DFT results

1. Si–Ge bond-breaking step for Si(OSiH3)(GeH3)2-GeH3 + OH⁻ in aqueous solution (cluster model of the SiGe underlying the native oxide), plus 3 explicit H2O, etchant conc. 1 M, proceeding associatively: r2SCAN-D4/SMD//B3LYP-D4 (remark: this method missed its lab check; rough, as its top isn't a saddle; ωB97M-V's barriers for Ge and SiGe are far above those from measured etch rates) Gibbs energy barrier at 25 °C (largest rise from the reactants or any minimum reached first) 34.0 kJ/mol, log10 of the Eyring rate per bond in s⁻¹ (25 °C, 1 mol/L of etchant) 6.8